Simulation summary

Formula	Symmetry	Functional	Remark	Result
IrAg5	Cmmm	HSEsol	-	density of states within about 0.2 eV of the Fermi energy 0.298 states/eV per atom
ZrMoSe3Te	P3m1	rVV10	-	density of states within about 0.2 eV of the Fermi energy 0.300 states/eV per atom; G_VRH 26.01 GPa; VRH-averaged elastic modulus E 63.75 GPa; c11 104.7 GPa; c12 19.57 GPa; c13 17.14 GPa
Ir2PtNi	Pmmm	DFT-PBEsol	-	density of states within about 0.2 eV of the Fermi energy 1.283 states/eV per atom; average Fermi velocity 3.009 10⁵ m/s; G_VRH 140.8 GPa; VRH-averaged elastic modulus E 368.8 GPa; VRH Poisson's ratio 0.310; polycrystalline longitudinal sound velocity 5.099 km s⁻¹
rock-salt GaP	-	DFT-PBEsol	-	density of states within about 0.2 eV of the Fermi energy 0.528 states/eV per atom; average Fermi velocity 8.383 10⁵ m/s
Zr4SbC2As	P-6m2	DFT-PBEsol	doubtful: the average over energy may be far from the value at the Fermi level itself, and can even change the other way	density of states within about 0.2 eV of the Fermi energy 0.478 states/eV per atom
Ag2ScSn	P4/mmm	DFT (LDA)	-	density of states within about 0.2 eV of the Fermi energy 0.590 states/eV per atom; average Fermi velocity 5.075 10⁵ m/s
HfZrMo4	F-43m	mBEEF	-	density of states within about 0.2 eV of the Fermi energy 0.524 states/eV per atom
WNi6Zn	P4/mmm	DFT-HSE06	-	density of states within about 0.2 eV of the Fermi energy 0.185 states/eV per atom